optB88-vdW//rev-vdW-DF2 predicts that SiH<sub>3</sub>CH<sub>3</sub> adsorbed on the CH<sub>3</sub>-precovered (5.2 nm⁻²), Ni/Si-terminated NiSi(111) surface (1.16 nm² of surface per periodic cell) (remark: the same calculation in rev-vdW-DF2 missed its lab check on clean surfaces) has an adsorption energy ΔE<sub>ads</sub> (exothermic negative) of -0.36 eV and a shift in adsorption energy vs. the clean surface (positive if weaker) of 0.05 eV.
r2SCAN ΔSCF on r2SCAN+rVV10 geometries predicts that a Si atom (bonded to 2 Cl, and to O of the surface) of intact adsorbed SiCl2 on α-quartz SiO<sub>2</sub>(0001) with a geminal silanol density of 9.7 nm⁻² (at a coverage of 0.70/nm²) (remark: its lab check passed, but had no case like this) has a binding energy E<sub>b</sub> of the silicon 2p3/2 level with respect to the vacuum level of the surface without adsorbates (calibrated to one measured line) of 107.65 eV, a ΔBE(Si 2p3/2) vs. the substrate peak of -1.04 eV, a Si 2p3/2 core-level shift excluding final-state screening, relative to the same line of the substrate of -0.85 eV and a relaxation contribution to the Si 2p3/2 chemical shift with respect to the substrate peak of -0.19 eV.
ωB97X-D3(BJ) gives an intermediate in the gas-phase ligand-exchange reaction Zr(CH<sub>3</sub>)<sub>2</sub>F<sub>2</sub> + Al(CH<sub>3</sub>)<sub>3</sub> → Zr(CH<sub>3</sub>)<sub>3</sub>F + Al(CH<sub>3</sub>)<sub>2</sub>F (in the singlet state, with the new bonds and those yet to be cleaved) an entropy minus the summed entropies of the isolated reactants, all at 1 bar and 298 K of -188.7 J/(mol K) and a total Hirshfeld charge of the reactant 1 fragment of -0.09 e.
HSE predicts that an intact Al–O bond close to the Al<sub>2</sub>O<sub>3</sub>/In<sub>0.5</sub>Ga<sub>0.5</sub>As(001) interface with As termination (1.0 Å into the amorphous Al2O3 from interface 1, the upper As-terminated (001) face of In0.5Ga0.5As against Al2O3, total charge 0, reaction: Al-O + NH3 → Al-NH2 + H-O) (remark: one path at one site in one model; the bonds that change differ from those named; an end point may not be fully relaxed; not checked against measurements) has an initial-state energy on the reaction path, measured from the bare neutral site and isolated NH<sub>3</sub> of -0.35 eV and a transition-state energy relative to the isolated neutral site and gas-phase NH<sub>3</sub> of 2.50 eV.
r²SCAN gives Mg-doped AlAs (F-43m, 6.25% of Al sites substituted, 1.4×10²¹ cm⁻³) (periodic neutral impurities, r2SCAN lattice of the undoped host, spin-orbit coupling neglected) (remark: the same calculation in HSE06 missed its lab check) an optical effective mass m*<sub>opt</sub> (undoped host, rigid bands, same hole concentration) of 0.578 m0 and an unscreened intraband plasma energy ħω_p of the dopant-free host with the Fermi level rigidly shifted to the same hole density of 1.80 eV.
PBEsol ΔSCF on r2SCAN+rVV10 geometries predicts that a surface Al atom (bonded to 3 N, and to F of the adsorbate; level with the adsorbate-free surface's top heavy atom; one of 4 alike) beside reacted MoF6 (split into F4Mo (on Al and N) and 2 × F (on Al)) on clean AlN(10-10) (at a coverage of 1.08/nm²) (remark: its lab check passed, but had no case like this; its calibration, in a metal, may not carry over; other products may be lower) has a binding energy E<sub>b</sub> of the aluminum 2p3/2 level with respect to the vacuum level of the surface without adsorbates (calibrated to one measured line) of 78.02 eV.
HSE06//r2SCAN+rVV10 gives the removal of one surface atom as SiF4(g) on 4H-SiC(11-20), originally bare, with an adsorbed HF density of 14.9 nm⁻² (simulation cell with a 1.07 nm² cross-section parallel to the surface) (remark: not checked against measurements; a rebuilt layer, which a real surface needn't reach; an upper bound) an energy required for removal at the least strongly held site found, any ligands being taken from the surface of 2.93 eV.
ωB97X-D3(BJ) predicts that the gas-phase protolysis Mo(N(CH3)2)4 + CH3CH(CH3)OH → Mo(CH3CH(CH3)O)(N(CH3)2)3 + HN(CH3)2 has a Mo-O bond length in the first product (bond formed by the reaction) of 1.90 Å, a Mayer bond order (MBO) of the newly formed Mo–O bond in the first product of 0.88, a Hirshfeld partial charge on the Mo atom of the first product of 0.66 e, a r_H–N (new bond in product 2) of 1.01 Å and a H-N Mayer BO (bond formed, product 2) of 0.98.
HSE06 + transition-state theory with a kT/h prefactor predicts that a Si dangling bond (backed by two Si and one Ge, a model of the Pb1 centre) near the interface of SiO2 on Si0.5Ge0.5(001) strained to Si (1.0 Å into the Si0.5Ge0.5 from interface 1, total charge 0, reaction: Si• + NH3 → Si-NH2 + H) (remark: one path at one site in one model; the bonds that change differ from those named; the released atom ends up bonded, not free; not checked against measurements) has a decadic logarithm of the forward rate constant in 1/s, corrected for zero-point energy, at 125 °C of -6.8 and a decadic logarithm of the forward rate constant in 1/s, corrected for zero-point energy, at 400 °C of 1.5.
GGA-PBEsol predicts that the band of the N-C stretch of CH2 bonded to C and N (mixed with the C-C stretch of CH3 bonded to C; the lower in wavenumber of 2 such; one mode per cell) at the reacting site after the step Si-H* + Hf(NEtMe)4 → Si-Hf(NEtMe)3* + HNEtMe on Si<sub>0.5</sub>Ge<sub>0.5</sub>(100)-(2×1) with the single dangling bond of every dimer atom passivated by H (cell covering 1.2 square nanometres) (remark: one random arrangement of the alloy; the product may have lower forms) has an average length of the stretching bonds of 1.454 Å.
PBEsol on rescaled r2SCAN geometries predicts that an isolated 0.21 nm thick (11-20) slab of trigonal Pd<sub>2</sub>Al<sub>3</sub> (P-3m1, no. 164) (conduction along [0001] at 300 K, thickness of 1 atomic plane) (remark: not checked against measurements) has a Sharvin conductance per unit width of 3.58 G₀/nm, a ballistic conductance per unit area of 1.32 ×10¹⁵ S/m², a ballistic G/A as a fraction of the bulk value of 2.86 and a conductivity relative to bulk at the same constant relaxation time of 2.75.
r2SCAN with a full core hole gives an O atom (neighbours Ga at 1.87 Å (which has 4 O), Zn at 1.96 Å (4 O), Zn at 2.03 Å (4 O), Zn at 2.04 Å (4 O)) in a-In–Ga–Zn–O with cation ratio In:Ga:Zn = 1:3:6 (quenched structure 7, no defects, broadening of 1 eV, energy axis shifted so the ZnO peak matches experiment) (remark: such values missed their lab check; a learned potential made the glass) an O K-edge onset energy (σ = 0.25 Mb) of 532.50 eV, an E<sub>centroid</sub> (O K-edge XAS, 528–548 eV) of 538.91 eV, an E<sub>peak</sub> (O K-edge XAS, peak 1 of 3) of 534.5 eV, an energy position of oxygen K-edge XANES peak 2 of 3 of 537.6 eV and an O K-edge XAS peak energy E<sub>peak</sub> (3rd of 3) of 544.0 eV.